rev-vdW-DF2 run on bare Ir(111), band of the wag of CH2 bonded to two C (2 modes per cell) at the reacting site after the step Ru(EtCp)2 → C14H17Ru* + H* (Ru(EtCp)2 dissociates at a C-H bond of an ethyl's CH3), 1.0 nm² cell (remark: not checked against measurements; the product may have lower forms) finished: I_IR per cell (E ⊥ surface) = 0.4 km/mol